| formula | symmetry | system | theory | result |
|---|---|---|---|---|
| rhombohedral LiYPCl | R3m | +2.25% biaxial strain in the (0001) plane | AM05 | hole effective mass (harmonic mean over directions) 2.334 m0 |
| tetragonal Mg4SeTe3 | P-4m2 | - | PBEsol | hole effective mass (harmonic mean over directions) 0.445 m0; arithmetic mean of the Voigt and Reuss shear moduli 12.26 GPa; E_VRH 33.28 GPa; stiffness matrix element C11 59.68 GPa; stiffness matrix element C12 24.33 GPa |
| monoclinic YInSi2O7 | C2 | - | r2SCAN | hole effective mass (harmonic mean over directions) 2.598 m0 |
| rhombohedral NaLiNb2O6 | R3 | -0.75% biaxial strain in the (11-20) plane | PBEsol | hole effective mass (harmonic mean over directions) 2.411 m0; elastic strain energy 1.024 meV atom⁻¹; average in-plane normal stress (+ tensile, − compressive) -1.673 GPa |